Relaxed structures from a DFT study of interstitial H near the interface of amorphous SiO2 on monolayer MoS2

They can include metastable forms and reference structures, such as a clean host or a free molecule. Learned potentials proposed many of the starting structures, and made any amorphous part.

A periodic cell (H9Mo16O86S32Si41, charge -1), relaxed in r2SCAN+rVV10:
184
Lattice="12.6898 0 0 0 10.9897 0 0 0 22.2049" pbc="T T T"
S 0.882 0.017 1.541
S 4.04 0.04 1.541
S 7.216 0.026 1.521
S 11.986 2.73 1.474
S 5.626 2.78 1.532
S 8.806 2.763 1.507
S 7.211 5.518 1.522
S 10.374 5.525 1.482
S 5.627 8.269 1.538
S 8.814 8.27 1.523
S 10.404 10.983 1.515
S 2.459 2.805 1.566
S 0.912 5.537 1.567
S 4.024 5.517 1.574
S 12.001 8.238 1.569
S 2.453 8.251 1.603
Mo 11.959 4.586 2.956
Mo 10.398 1.842 3.053
Mo 0.865 1.856 3.084
Mo 4.053 1.871 3.1
Mo 7.224 1.859 3.075
Mo 5.647 4.607 3.093
Mo 8.812 4.599 3.061
Mo 10.388 7.332 3.078
Mo 4.064 7.352 3.12
Mo 7.233 7.351 3.078
Mo 2.468 10.116 3.109
Mo 5.636 10.111 3.087
Mo 8.805 10.093 3.074
Mo 11.987 10.087 3.094
Mo 2.454 4.636 3.178
Mo 0.894 7.316 3.183
S 7.229 0.032 4.637
S 10.386 0.018 4.615
S 5.651 2.776 4.649
S 8.824 2.767 4.616
S 11.977 2.821 4.589
S 7.251 5.519 4.637
S 10.443 5.489 4.599
S 5.666 8.274 4.638
S 8.812 8.259 4.633
S 0.866 0.037 4.656
S 4.06 0.048 4.652
S 2.454 2.753 4.669
S 4.093 5.527 4.682
S 2.49 8.295 4.684
S 11.952 8.267 4.671
S 1.04 5.608 4.94
H 2.009 6.157 5.812
H 10.973 6.401 6.736
H 4.974 8.875 6.7
O 10.996 1.361 7.173
O 4.639 9.415 7.429
H 10.899 0.445 7.451
O 10.921 3.929 7.692
O 10.953 6.584 7.691
H 10.269 8.336 7.726
O 9.744 9.151 7.819
O 0.587 2.68 7.905
O 7.221 9.862 8.043
Si 11.642 2.533 8.053
Si 5.669 10.071 8.47
Si 10.784 5.252 8.615
O 5.261 0.637 8.673
Si 8.439 9.07 8.765
O 3.078 2.145 8.858
O 8.021 7.546 9.123
Si 1.521 2.336 9.194
O 9.31 5.261 9.294
O 5.494 3.111 9.443
Si 4.542 1.814 9.49
O 6.586 5.408 9.495
O 11.387 2.255 9.658
O 11.965 5.211 9.725
O 0.921 0.927 9.805
Si 8.014 6.097 9.806
O 5.554 9.353 9.918
O 8.739 9.79 10.184
O 1.278 3.504 10.316
Si 5.511 4.489 10.275
O 4.016 5.088 10.267
O 1.637 6.095 10.439
Si 12.134 1.081 10.487
O 11.198 10.751 10.451
Si 0.551 4.913 10.661
O 3.744 7.616 10.686
Si 3.129 6.186 11.039
O 4.387 1.509 11.078
Si 4.541 8.933 11.078
Si 9.699 10.689 11.08
O 9.107 1.22 11.157
O 3.44 10.096 11.332
O 8.073 6.07 11.431
O 5.848 4.344 11.865
O 12.427 1.486 12.034
O 10.527 5.988 11.998
Si 3.735 0.484 12.134
O 9.122 3.659 12.201
O 0.155 5.003 12.253
O 6.964 2.119 12.411
Si 8.589 2.138 12.387
Si 9.117 5.285 12.372
O 5.44 8.723 12.419
O 0.721 10.079 12.524
O 9.742 10.098 12.598
O 2.361 1.133 12.678
O 3.107 5.967 12.658
O 12.505 7.614 12.754
Si 0.83 0.67 12.904
Si 11.863 6.135 12.891
Si 6.042 3.281 13.056
O 4.773 0.087 13.324
Si 0.671 8.772 13.47
O 7.3 10.323 13.539
Si 5.775 9.82 13.569
O 9.044 1.343 13.748
O 4.639 2.77 13.697
O 2.19 8.226 13.703
Si 8.847 10.708 13.818
O 8.852 5.596 13.927
Si 2.765 6.742 14.037
O 6.863 3.889 14.327
O 11.399 5.983 14.443
O 0.448 0.876 14.452
O 1.593 6.01 14.914
O 4.13 6.848 14.92
O 0.035 9.277 14.891
O 5.524 9.124 14.996
Si 9.897 6.042 15.07
Si 4.044 2.836 15.21
O 2.797 3.83 15.211
O 9.337 10.102 15.215
O 9.332 7.485 15.531
Si 0.26 10.728 15.59
O 3.547 1.388 15.72
Si 6.751 3.667 15.93
Si 4.804 7.971 15.869
Si 1.798 4.814 15.998
O 5.176 3.415 16.225
O 9.911 4.999 16.303
Si 9.244 8.904 16.293
O 7.587 2.352 16.408
O 11.742 0.228 16.5
O 0.495 3.947 16.473
O 1.619 10.691 16.459
O 3.646 8.684 16.747
O 7.351 4.917 16.778
O 5.915 7.396 16.919
Si 2.661 0.832 16.954
O 7.857 9.122 17.128
O 10.528 8.927 17.252
O 2.454 5.417 17.356
Si 8.824 4.926 17.504
O 9.589 1.127 17.595
O 1.87 2.041 17.672
Si 8.345 2.112 17.836
Si 0.599 3.046 17.848
Si 11.145 0.837 17.865
O 3.637 0.091 18.001
Si 6.66 8.402 17.98
O 11.958 2.205 18.197
Si 3.843 9.478 18.152
O 8.932 3.546 18.337
O 9.129 6.187 18.434
O 5.436 9.338 18.545
O 12.665 8.532 18.732
Si 11.144 9.091 18.74
H 6.793 0.791 18.818
O 7.33 1.573 18.967
O 0.974 4.065 19.047
Si 2.109 5.241 18.953
O 11.239 10.699 19.033
O 2.71 8.908 19.144
O 7.382 7.817 19.3
O 1.537 6.611 19.542
Si 1.309 8.205 19.62
Si 8.865 7.222 19.658
O 10.085 8.307 19.697
H 3.781 3.988 19.791
O 3.438 4.883 19.794
O 8.861 6.497 21.08
O 0.931 8.732 21.085
H 8.065 6.15 21.497
H 1.543 8.592 21.823

A periodic cell (H9Mo16O86S32Si41, charge +1), relaxed in r2SCAN+rVV10:
184
Lattice="12.6898 0 0 0 10.9897 0 0 0 22.2049" pbc="T T T"
S 2.519 2.67 1.5
S 5.711 2.666 1.508
S 8.874 2.662 1.507
S 12.04 2.667 1.497
S 0.936 5.419 1.5
S 7.29 5.407 1.519
S 10.456 5.414 1.502
S 12.036 8.15 1.514
S 2.54 8.166 1.522
S 5.699 8.174 1.518
S 8.871 8.168 1.515
S 0.937 10.907 1.508
S 4.114 10.915 1.511
S 7.287 10.91 1.51
S 10.453 10.901 1.5
S 4.115 5.421 1.566
Mo 7.292 1.746 3.071
Mo 10.46 1.745 3.061
Mo 0.938 1.751 3.059
Mo 4.112 1.762 3.061
Mo 2.482 4.476 3.075
Mo 5.742 4.471 3.084
Mo 8.883 4.493 3.068
Mo 12.038 4.503 3.056
Mo 0.944 7.247 3.068
Mo 7.29 7.246 3.069
Mo 10.453 7.24 3.068
Mo 4.115 7.297 3.094
Mo 2.524 10.002 3.071
Mo 5.705 10.007 3.075
Mo 8.871 9.99 3.068
Mo 12.038 9.988 3.06
S 4.11 5.405 4.536
S 2.512 2.647 4.628
S 5.709 2.643 4.635
S 8.887 2.659 4.627
S 12.042 2.674 4.601
S 0.912 5.416 4.63
S 7.315 5.414 4.634
S 10.459 5.411 4.621
S 2.51 8.189 4.641
S 5.724 8.184 4.633
S 8.873 8.159 4.629
S 12.039 8.16 4.624
S 0.926 10.915 4.621
S 4.108 10.933 4.619
S 7.294 10.912 4.633
S 10.455 10.9 4.612
H 4.105 5.368 5.893
H 4.776 8.668 7.024
O 11.071 1.414 7.128
O 4.573 9.545 7.359
H 10.717 0.607 7.518
H 11.932 6.897 7.623
O 10.927 4.006 7.68
H 10.16 8.364 7.71
O 9.618 9.171 7.732
O 11.014 6.693 7.83
O 0.579 2.767 7.929
O 7.138 9.902 8.022
Si 11.636 2.604 8.066
Si 5.597 10.126 8.478
O 5.203 0.687 8.675
Si 10.783 5.297 8.663
Si 8.357 9.109 8.749
O 3.042 2.183 8.863
O 7.943 7.585 9.1
Si 1.489 2.362 9.227
O 9.27 5.337 9.214
O 5.452 3.157 9.446
Si 4.5 1.863 9.519
O 6.556 5.434 9.49
O 11.334 2.273 9.639
O 0.862 0.943 9.773
O 11.946 5.159 9.774
Si 7.977 6.14 9.797
O 5.473 9.338 9.877
O 8.691 9.829 10.15
Si 5.484 4.529 10.299
O 3.997 5.149 10.266
O 1.256 3.49 10.384
O 1.598 6.086 10.445
O 11.136 10.774 10.424
Si 12.083 1.094 10.477
Si 0.531 4.9 10.73
O 3.651 7.666 10.694
O 9.051 1.249 11.147
O 4.351 1.564 11.1
Si 3.086 6.217 11.058
Si 4.474 8.971 11.079
Si 9.642 10.719 11.073
O 3.403 10.16 11.311
O 8.071 6.099 11.411
O 5.819 4.385 11.883
O 12.377 1.501 12.017
O 10.513 5.997 12.004
Si 3.688 0.53 12.15
O 9.084 3.686 12.191
O 0.135 5.021 12.31
O 6.92 2.157 12.422
Si 8.545 2.166 12.388
Si 9.096 5.309 12.375
O 5.394 8.769 12.401
O 0.684 10.107 12.525
O 9.683 10.116 12.581
O 2.307 1.177 12.672
O 3.07 5.989 12.67
O 12.479 7.639 12.762
Si 0.782 0.698 12.904
Si 11.834 6.165 12.922
Si 6.006 3.318 13.081
O 4.719 0.119 13.336
Si 0.641 8.803 13.478
O 7.251 10.358 13.536
Si 5.727 9.853 13.569
O 9.009 1.365 13.739
O 4.597 2.822 13.721
O 2.163 8.258 13.702
Si 8.801 10.732 13.812
O 8.815 5.628 13.924
Si 2.724 6.771 14.048
O 0.397 0.91 14.45
O 6.833 3.916 14.351
O 11.354 6.033 14.466
O 1.541 6.048 14.918
O 4.087 6.866 14.933
O 0.009 9.31 14.899
O 5.481 9.142 14.988
Si 9.848 6.074 15.081
Si 4.01 2.882 15.239
O 9.296 10.123 15.207
O 2.788 3.905 15.275
O 9.266 7.505 15.555
Si 0.217 10.767 15.593
O 3.49 1.435 15.731
Si 4.764 7.996 15.869
Si 6.728 3.685 15.953
Si 1.747 4.873 16.021
O 5.157 3.423 16.26
O 9.87 5.022 16.308
Si 9.19 8.936 16.293
O 7.577 2.374 16.424
O 11.689 0.255 16.5
O 0.461 3.979 16.492
O 1.564 10.748 16.483
O 3.606 8.714 16.747
O 7.315 4.934 16.813
O 5.875 7.426 16.925
Si 2.617 0.88 16.972
O 7.808 9.169 17.135
O 10.474 8.952 17.262
O 2.356 5.523 17.387
Si 8.797 4.94 17.516
O 9.555 1.133 17.655
O 1.848 2.091 17.715
Si 11.12 0.86 17.877
Si 8.318 2.134 17.859
Si 0.564 3.084 17.868
O 3.597 0.123 18.011
Si 6.617 8.436 17.981
Si 3.8 9.51 18.146
O 11.934 2.224 18.22
O 8.914 3.567 18.363
O 9.11 6.193 18.463
O 5.386 9.355 18.566
O 12.625 8.518 18.743
Si 11.111 9.109 18.733
H 6.69 0.881 18.782
O 7.283 1.61 18.986
Si 2.045 5.295 18.978
O 11.25 10.712 19.044
O 0.912 4.118 19.071
O 2.651 8.947 19.138
O 7.356 7.844 19.296
H 3.958 4.225 19.399
Si 8.841 7.259 19.646
Si 1.275 8.226 19.632
O 1.485 6.632 19.676
O 10.058 8.344 19.723
O 3.4 4.91 19.777
O 8.813 6.558 21.103
O 0.982 8.726 21.152
H 8.115 5.916 21.261
H 1.032 9.672 21.316

A periodic cell (H9Mo16O86S32Si41, charge -1), relaxed in r2SCAN+rVV10:
184
Lattice="12.6898 0 0 0 10.9897 0 0 0 22.2049" pbc="T T T"
S 5.48 2.797 1.448
S 7.101 5.594 1.446
S 0.725 0.102 1.531
S 3.883 0.085 1.516
S 7.056 0.066 1.495
S 10.248 0.084 1.509
S 8.666 2.829 1.482
S 11.843 2.847 1.509
S 2.311 2.874 1.545
S 3.858 5.6 1.55
S 10.268 5.592 1.505
S 5.45 8.309 1.539
S 8.659 8.339 1.503
S 11.83 8.337 1.535
S 0.75 5.596 1.558
S 2.324 8.318 1.593
Mo 5.513 4.651 2.928
Mo 7.066 1.914 3.03
Mo 8.66 4.669 3.031
Mo 7.081 7.395 3.043
Mo 0.724 1.935 3.084
Mo 3.911 1.928 3.058
Mo 10.243 1.925 3.052
Mo 11.82 4.678 3.071
Mo 0.704 7.427 3.114
Mo 10.235 7.421 3.07
Mo 2.305 10.185 3.093
Mo 5.471 10.163 3.07
Mo 8.646 10.16 3.057
Mo 11.825 10.171 3.086
Mo 2.318 4.702 3.161
Mo 3.873 7.382 3.161
S 0.716 0.108 4.647
S 3.904 0.115 4.628
S 7.06 0.102 4.611
S 10.214 0.095 4.607
S 2.326 2.818 4.649
S 8.644 2.84 4.589
S 5.49 2.888 4.575
S 11.817 2.854 4.609
S 7.03 5.553 4.572
S 10.212 5.583 4.617
S 5.518 8.325 4.621
S 8.636 8.325 4.612
S 0.675 5.594 4.67
S 11.797 8.344 4.652
S 2.285 8.365 4.671
S 3.736 5.673 4.918
H 2.774 6.232 5.788
H 4.941 8.956 6.65
H 11.641 6.527 7.006
H 10.546 0.863 7.065
O 11.422 1.241 7.175
O 4.631 9.458 7.419
O 10.989 3.9 7.698
H 10.278 8.289 7.687
O 9.722 9.084 7.736
O 11.068 6.576 7.781
O 0.707 2.747 7.959
O 7.233 9.82 8.017
Si 11.774 2.532 8.057
Si 5.692 10.045 8.468
Si 10.865 5.211 8.649
O 5.344 0.616 8.729
Si 8.461 9.036 8.731
O 3.162 2.12 8.901
O 8.05 7.524 9.138
Si 1.609 2.314 9.242
O 9.378 5.264 9.283
Si 4.622 1.793 9.536
O 5.571 3.09 9.481
O 6.652 5.378 9.514
O 11.444 2.224 9.643
O 0.979 0.894 9.789
O 12.026 5.091 9.775
Si 8.075 6.078 9.815
O 5.575 9.28 9.891
O 8.786 9.783 10.132
Si 5.577 4.472 10.305
O 4.085 5.079 10.283
O 1.367 3.438 10.409
O 11.244 10.711 10.44
Si 12.185 1.036 10.46
O 1.68 6.033 10.464
Si 0.614 4.84 10.721
O 3.74 7.602 10.715
O 9.152 1.192 11.143
O 4.461 1.501 11.125
Si 3.172 6.153 11.06
Si 4.572 8.907 11.075
Si 9.741 10.659 11.052
O 3.498 10.094 11.322
O 8.148 6.042 11.439
O 5.907 4.333 11.897
O 12.472 1.438 12.012
O 10.596 5.95 12.017
Si 3.785 0.465 12.155
O 9.185 3.625 12.198
O 0.216 4.957 12.309
O 7.02 2.099 12.418
Si 8.644 2.106 12.38
Si 9.184 5.25 12.381
O 5.481 8.7 12.41
O 0.783 10.042 12.525
O 9.766 10.053 12.566
O 2.404 1.11 12.682
O 3.158 5.926 12.678
O 12.571 7.576 12.768
Si 0.874 0.637 12.895
Si 11.923 6.102 12.924
Si 6.1 3.256 13.077
O 4.803 0.048 13.353
Si 0.733 8.741 13.478
O 7.337 10.299 13.531
Si 5.816 9.785 13.571
O 9.102 1.301 13.734
O 4.696 2.743 13.717
O 2.252 8.195 13.716
Si 8.89 10.668 13.798
O 8.91 5.551 13.936
Si 2.817 6.708 14.054
O 0.484 0.847 14.44
O 6.921 3.852 14.351
O 11.447 5.97 14.472
O 1.64 5.984 14.932
O 4.182 6.806 14.937
O 0.089 9.249 14.894
O 5.584 9.074 14.993
Si 9.941 6.009 15.088
Si 4.096 2.812 15.227
O 2.852 3.81 15.228
O 9.382 10.056 15.192
O 9.355 7.444 15.546
Si 0.304 10.705 15.585
O 3.594 1.365 15.734
Si 4.856 7.935 15.877
Si 6.803 3.632 15.954
Si 1.846 4.788 16.014
O 5.227 3.386 16.245
O 9.959 4.966 16.32
Si 9.278 8.875 16.287
O 7.634 2.314 16.431
O 11.782 0.203 16.491
O 0.544 3.916 16.482
O 1.66 10.675 16.459
O 3.698 8.659 16.746
O 7.401 4.881 16.803
O 5.964 7.364 16.933
Si 2.705 0.808 16.965
O 7.894 9.108 17.123
O 10.564 8.903 17.243
O 2.494 5.391 17.375
Si 8.876 4.889 17.525
O 9.635 1.084 17.612
O 1.919 2.017 17.688
Si 11.195 0.802 17.865
Si 8.396 2.074 17.858
Si 0.643 3.017 17.858
O 3.677 0.059 18.01
Si 6.708 8.38 17.985
O 12.004 2.171 18.2
Si 3.887 9.447 18.156
O 8.989 3.507 18.354
O 9.18 6.148 18.456
O 5.48 9.31 18.553
O 0.024 8.48 18.691
Si 11.197 9.054 18.725
H 6.845 0.758 18.849
O 7.383 1.54 18.993
Si 2.148 5.21 18.972
O 11.308 10.659 19.027
O 1.009 4.038 19.059
O 2.752 8.87 19.141
O 7.441 7.801 19.3
O 1.581 6.579 19.569
Si 1.344 8.174 19.608
Si 8.918 7.199 19.666
O 10.146 8.275 19.692
H 3.826 3.952 19.792
O 3.475 4.844 19.813
O 8.903 6.488 21.095
O 0.927 8.728 21.052
H 8.097 6.183 21.528
H 1.521 8.607 21.81

A periodic cell (H9Mo16O86S32Si41, net moment 1 μB), relaxed in r2SCAN+rVV10:
184
Lattice="12.6898 0 0 0 10.9897 0 0 0 22.2049" pbc="T T T"
S 0.795 0.002 1.548
S 3.963 0.004 1.544
S 7.136 0.002 1.54
S 8.73 2.744 1.537
S 11.903 2.749 1.536
S 2.381 2.757 1.543
S 5.556 2.75 1.541
S 0.801 5.504 1.546
S 3.967 5.495 1.549
S 7.14 5.489 1.543
S 10.319 5.496 1.541
S 5.554 8.244 1.546
S 8.732 8.25 1.542
S 10.315 10.985 1.538
S 2.391 8.244 1.58
S 11.895 8.24 1.553
Mo 0.799 1.836 3.099
Mo 3.969 1.839 3.096
Mo 7.143 1.833 3.097
Mo 10.315 1.83 3.094
Mo 2.383 4.583 3.108
Mo 5.554 4.578 3.101
Mo 8.733 4.574 3.095
Mo 11.901 4.584 3.093
Mo 0.792 7.327 3.112
Mo 3.975 7.321 3.11
Mo 7.15 7.326 3.092
Mo 10.31 7.326 3.102
Mo 2.382 10.087 3.113
Mo 5.552 10.081 3.101
Mo 8.723 10.072 3.096
Mo 11.898 10.074 3.103
S 11.902 2.758 4.636
S 5.57 8.238 4.644
S 10.301 10.984 4.641
S 0.79 0.01 4.666
S 3.969 0.018 4.657
S 7.139 0.004 4.657
S 2.384 2.749 4.661
S 5.557 2.747 4.657
S 8.733 2.744 4.655
S 0.79 5.494 4.666
S 3.972 5.49 4.666
S 7.148 5.493 4.651
S 10.311 5.491 4.651
S 2.385 8.247 4.667
S 8.722 8.241 4.656
S 11.892 8.243 4.666
H 4.832 8.735 6.884
H 2.402 4.943 6.992
O 11.103 1.354 7.145
H 11.824 6.709 7.257
O 4.594 9.525 7.381
H 10.785 0.527 7.521
O 10.967 3.955 7.674
H 10.23 8.345 7.706
O 11.023 6.639 7.787
O 9.697 9.158 7.758
O 0.619 2.714 7.919
O 7.188 9.853 8.008
Si 11.677 2.553 8.056
Si 5.649 10.084 8.467
Si 10.826 5.256 8.639
O 5.276 0.649 8.696
Si 8.414 9.079 8.74
O 3.091 2.134 8.859
O 8.015 7.553 9.101
Si 1.539 2.325 9.211
O 9.328 5.297 9.236
O 5.501 3.127 9.435
Si 4.554 1.83 9.508
O 6.609 5.407 9.482
O 11.383 2.243 9.64
O 0.914 0.91 9.777
O 11.987 5.13 9.756
Si 8.031 6.108 9.791
O 5.538 9.303 9.877
O 8.724 9.811 10.145
O 4.043 5.122 10.25
Si 5.529 4.503 10.274
O 1.306 3.462 10.363
O 1.64 6.06 10.44
O 11.184 10.742 10.421
Si 12.131 1.063 10.47
Si 0.574 4.869 10.704
O 3.691 7.641 10.689
Si 3.131 6.189 11.038
O 9.104 1.223 11.14
O 4.4 1.545 11.096
Si 4.526 8.941 11.064
Si 9.687 10.69 11.06
O 3.458 10.135 11.295
O 8.11 6.07 11.41
O 5.86 4.356 11.862
O 12.422 1.468 12.013
O 10.556 5.971 11.996
Si 3.739 0.504 12.135
O 9.134 3.656 12.186
O 0.176 4.983 12.289
O 6.969 2.129 12.408
Si 8.593 2.138 12.378
Si 9.139 5.281 12.366
O 5.433 8.734 12.397
O 0.733 10.072 12.511
O 9.726 10.087 12.571
O 2.356 1.141 12.665
O 3.121 5.957 12.653
O 12.527 7.602 12.748
Si 0.83 0.664 12.892
Si 11.881 6.128 12.907
Si 6.049 3.291 13.056
O 4.764 0.087 13.326
Si 0.688 8.767 13.462
O 7.292 10.326 13.527
Si 5.769 9.82 13.56
O 9.051 1.335 13.732
O 4.646 2.778 13.697
O 2.21 8.224 13.689
Si 8.842 10.702 13.8
O 8.863 5.592 13.917
Si 2.772 6.736 14.029
O 6.867 3.899 14.328
O 0.444 0.871 14.437
O 11.402 5.996 14.454
O 1.588 6.009 14.894
O 4.132 6.834 14.919
O 0.051 9.27 14.882
O 5.521 9.113 14.981
Si 9.896 6.043 15.072
Si 4.05 2.843 15.21
O 2.805 3.838 15.213
O 9.337 10.092 15.194
O 9.313 7.477 15.535
Si 0.266 10.725 15.578
O 3.553 1.394 15.719
Si 6.756 3.67 15.93
Si 4.803 7.964 15.86
Si 1.79 4.818 15.983
O 5.181 3.419 16.229
O 9.913 5 16.306
Si 9.232 8.904 16.28
O 7.593 2.35 16.398
O 11.743 0.213 16.488
O 0.494 3.942 16.458
O 1.621 10.699 16.452
O 3.646 8.68 16.738
O 7.355 4.913 16.79
O 5.914 7.393 16.913
Si 2.664 0.838 16.95
O 7.847 9.134 17.117
O 10.512 8.922 17.247
O 2.433 5.439 17.342
Si 8.831 4.913 17.508
O 9.592 1.113 17.587
O 1.877 2.049 17.671
Si 8.349 2.1 17.824
Si 0.599 3.047 17.835
Si 11.15 0.83 17.85
O 3.635 0.087 17.999
Si 6.657 8.404 17.968
Si 3.84 9.474 18.141
O 11.962 2.197 18.186
O 8.939 3.53 18.337
O 9.139 6.158 18.464
O 5.43 9.33 18.546
O 12.657 8.51 18.715
Si 11.141 9.088 18.725
H 6.761 0.803 18.767
Si 2.099 5.249 18.936
O 7.328 1.556 18.951
O 0.961 4.076 19.033
O 11.25 10.693 19.024
O 2.705 8.9 19.136
O 7.389 7.813 19.283
H 3.937 4.103 19.503
O 1.533 6.604 19.574
Si 8.871 7.227 19.65
Si 1.302 8.2 19.6
O 10.091 8.309 19.702
O 3.438 4.88 19.763
O 8.841 6.547 21.108
O 0.915 8.747 21.066
H 8.06 6.058 21.384
H 1.579 8.68 21.765

A periodic cell (H9Mo16O86S32Si41, net moment 1 μB), relaxed in r2SCAN+rVV10:
184
Lattice="12.6898 0 0 0 10.9897 0 0 0 22.2049" pbc="T T T"
S 2.414 2.695 1.499
S 8.758 2.711 1.528
S 11.931 2.709 1.511
S 0.813 5.478 1.498
S 10.342 5.464 1.521
S 8.761 8.217 1.536
S 11.931 8.201 1.541
S 0.832 10.94 1.531
S 10.347 10.946 1.524
S 4.001 10.96 1.542
S 7.17 10.963 1.538
S 5.592 2.733 1.557
S 4.011 5.466 1.592
S 7.162 5.454 1.556
S 2.443 8.2 1.59
S 5.581 8.205 1.561
Mo 2.373 4.523 3.026
Mo 0.83 1.79 3.07
Mo 4.002 1.808 3.092
Mo 7.18 1.803 3.099
Mo 10.349 1.793 3.077
Mo 8.774 4.539 3.087
Mo 5.601 4.55 3.144
Mo 11.93 4.55 3.063
Mo 0.829 7.287 3.102
Mo 7.192 7.297 3.098
Mo 10.344 7.29 3.089
Mo 2.417 10.05 3.109
Mo 8.76 10.04 3.089
Mo 11.932 10.036 3.089
Mo 5.59 10.056 3.101
Mo 4.021 7.293 3.153
S 2.405 2.724 4.627
S 8.779 2.709 4.649
S 11.94 2.724 4.607
S 0.828 5.446 4.633
S 10.358 5.455 4.636
S 10.341 10.951 4.63
S 5.592 2.697 4.668
S 7.218 5.463 4.659
S 2.401 8.22 4.674
S 5.623 8.23 4.654
S 8.771 8.212 4.653
S 11.928 8.205 4.652
S 0.82 10.968 4.651
S 3.999 10.981 4.653
S 7.183 10.964 4.654
S 4.108 5.512 4.83
H 4.984 5.994 5.8
H 4.939 8.837 6.776
O 11.136 1.349 7.14
H 11.789 6.672 7.202
O 4.625 9.51 7.39
H 10.796 0.529 7.511
O 10.981 3.948 7.682
H 10.245 8.343 7.719
O 11.027 6.629 7.791
O 9.714 9.155 7.776
O 0.637 2.717 7.932
O 7.208 9.855 8.028
Si 11.696 2.547 8.06
Si 5.666 10.081 8.482
Si 10.836 5.247 8.647
O 5.29 0.644 8.722
Si 8.431 9.074 8.757
O 3.106 2.133 8.875
O 8.029 7.547 9.111
Si 1.552 2.321 9.224
O 9.34 5.289 9.249
Si 4.566 1.827 9.528
O 5.513 3.125 9.45
O 6.621 5.403 9.492
O 11.395 2.231 9.642
O 0.927 0.904 9.786
O 11.998 5.124 9.766
Si 8.044 6.102 9.802
O 5.545 9.296 9.889
O 8.739 9.799 10.167
Si 5.542 4.501 10.29
O 4.057 5.124 10.262
O 1.316 3.456 10.378
O 1.651 6.053 10.45
O 11.198 10.734 10.436
Si 12.144 1.056 10.477
Si 0.584 4.864 10.715
O 3.695 7.641 10.708
O 4.409 1.548 11.116
Si 3.14 6.186 11.052
Si 4.535 8.939 11.079
Si 9.702 10.684 11.078
O 9.118 1.217 11.155
O 3.47 10.136 11.31
O 8.121 6.065 11.421
O 5.873 4.355 11.877
O 12.435 1.465 12.02
O 10.566 5.969 12.006
Si 3.75 0.503 12.153
O 9.147 3.652 12.199
O 0.186 4.979 12.3
O 6.982 2.126 12.419
Si 8.606 2.134 12.391
Si 9.151 5.277 12.377
O 5.444 8.732 12.41
O 0.745 10.069 12.523
O 9.742 10.085 12.59
O 2.366 1.138 12.685
O 3.129 5.95 12.666
O 12.538 7.599 12.757
Si 0.839 0.661 12.904
Si 11.892 6.125 12.916
Si 6.062 3.287 13.07
O 4.777 0.085 13.342
Si 0.699 8.763 13.473
O 7.306 10.321 13.54
Si 5.781 9.817 13.574
O 9.061 1.333 13.746
O 4.659 2.776 13.71
O 2.22 8.219 13.701
Si 8.855 10.699 13.817
O 8.875 5.59 13.928
Si 2.782 6.732 14.042
O 6.882 3.893 14.341
O 0.444 0.868 14.448
O 11.414 5.994 14.464
O 1.599 6.005 14.909
O 4.143 6.829 14.93
O 0.061 9.266 14.892
O 5.534 9.108 14.994
Si 9.908 6.04 15.082
Si 4.062 2.841 15.223
O 2.815 3.833 15.225
O 9.349 10.091 15.212
O 9.326 7.475 15.546
Si 0.275 10.72 15.589
O 3.568 1.391 15.733
Si 6.769 3.667 15.943
Si 4.815 7.959 15.871
Si 1.802 4.813 15.997
O 5.193 3.42 16.241
O 9.926 4.996 16.315
Si 9.243 8.9 16.296
O 7.602 2.347 16.414
O 11.757 0.204 16.507
O 0.505 3.938 16.472
O 1.636 10.695 16.456
O 3.657 8.675 16.749
O 7.368 4.91 16.802
O 5.925 7.387 16.925
Si 2.676 0.833 16.96
O 7.857 9.128 17.131
O 10.522 8.915 17.265
O 2.446 5.432 17.356
Si 8.845 4.911 17.518
O 9.604 1.11 17.599
O 1.887 2.042 17.682
Si 8.362 2.098 17.839
Si 0.61 3.041 17.848
Si 11.161 0.825 17.866
O 3.644 0.081 18.009
Si 6.667 8.397 17.981
O 11.973 2.192 18.2
Si 3.851 9.468 18.152
O 8.954 3.529 18.349
O 9.153 6.158 18.47
O 5.441 9.324 18.558
O 12.666 8.507 18.739
Si 11.149 9.084 18.744
H 6.779 0.801 18.79
Si 2.111 5.242 18.95
O 7.344 1.557 18.97
O 0.974 4.069 19.047
O 11.256 10.689 19.041
O 2.716 8.894 19.146
O 7.398 7.806 19.296
H 3.942 4.091 19.53
O 1.543 6.598 19.585
Si 1.315 8.194 19.616
Si 8.88 7.221 19.662
O 10.099 8.304 19.72
O 3.449 4.876 19.78
O 8.847 6.53 21.114
O 0.941 8.74 21.086
H 8.063 6.043 21.387
H 1.614 8.676 21.776
